Calculated properties

r2SCAN+rVV10 run on single CO2 molecule on a pristine freestanding hexagonal SiO2 bilayer, in its well within the opening finished: maximum displacement d_max of any atom in the sheet = 0.06 angstrom, net spin magnetic moment μs = 0.00 μ_B
r2SCAN+rVV10 run on one H2 molecule on free-standing monolayer 1H-MoS2 with one Mo vacancy, physisorbed (remark: the molecule can also react with the sheet) finished: maximum displacement d_max of any atom in the sheet = 0.01 angstrom, net spin magnetic moment μs = 0.00 μ_B
r2SCAN+rVV10 run on CH4/graphene (one molecule, free-standing sheet, one C6 ring missing, 6 rim C replaced by N), activated complex for permeation (remark: the molecule can also react with the sheet) finished: maximum displacement d_max of any atom in the sheet = 0.08 angstrom, distortion energy of the sheet = 0.08 eV, net spin magnetic moment μs = 0.00 μ_B